{"compound": "silicon carbide", "space_group": "P6₃mc, No. 186", "system": "B_C at the Si-core 90° Shockley partial in the basal plane, 4H polytype, Burgers vector 1/3⟨1-100⟩, line along ⟨11-20⟩, glide plane (0001), core structure: glide set, with the single-period reconstruction, one defect per 12.3 Å of line", "method": "r²SCAN", "B nearest-neighbour distance at the dislocation core (q = -1) [Å]": 1.94, "Löwdin Q(B), core site, charge state -1 [e]": -1.08, "separation between the most favourable binding site and the centre of the dislocation core in charge state -1 [Å]": 2.4, "percentage excess in Voronoi volume, in the pristine core, at its preferred site in charge state -1 [%]": 12.9}
{"compound": "Ta", "space_group": "Im-3m", "system": "interstitial B at the 1/2⟨111⟩ edge dislocation, Burgers vector 1/2⟨111⟩, line along ⟨112⟩, glide plane (110), one defect per 8.0 Å of line", "method": "GGA-PBEsol", "shortest interatomic distance to B at the core [Å]": 2.26, "Löwdin atomic charge of B at the dislocation core [e]": -0.80, "distance r from the core center, most stable site [Å]": 0.8, "Voronoi excess volume of its most favourable core site before segregation [%]": 1.2}
{"compound": "silicon", "space_group": "Fd3̄m, No. 227", "system": "perfect 60° dislocation with an interstitial B at its core,, Burgers vector 1/2⟨110⟩, line along ⟨110⟩, glide plane (111), core structure: glide set, with a 5/7 ring and its core atoms paired along the line, one defect per 15.4 Å of line", "method": "r²SCAN", "B nearest-neighbour distance at the dislocation core (q = -1) [Å]": 1.98, "Löwdin Q(B), core site, charge state -1 [e]": -0.81, "separation between the most favourable binding site and the centre of the dislocation core in charge state -1 [Å]": 1.5, "percentage excess in Voronoi volume, in the pristine core, at its preferred site in charge state -1 [%]": 6.2}
{"compound": "tungsten", "space_group": "Im3̄m, No. 229", "system": "B_i at the pure screw dislocation, b = (1/2)⟨111⟩,, b = 1/2⟨111⟩, line direction ⟨111⟩, defect spacing of 8.2 Å along the line", "method": "GGA-PBEsol", "shortest interatomic distance to B at the core [Å]": 2.14, "Löwdin atomic charge of B at the dislocation core [e]": -0.86, "distance r from the core center, most stable site [Å]": 1.3, "Voronoi excess volume of its most favourable core site before segregation [%]": 2.8}